rev-vdW-DF2 run on elementary step Nb(CH2)(CH3)2Cl2* + * → Nb(CH3)2Cl2* + CH2* on Si-terminated NbSi2(10-12) (remark: the barrier may be far too high, as the path may not begin at the reactant's lowest pose) finished: Nb-C bond length in the transition state (breaking bond) = 3.78 Å, absolute value of the transition-state imaginary frequency, frozen slab = 89 cm-1, total net Bader charge of the adsorbed species in the TS geometry = -1.70 e, ΔE_ZPE‡ for the forward reaction = 0.00 eV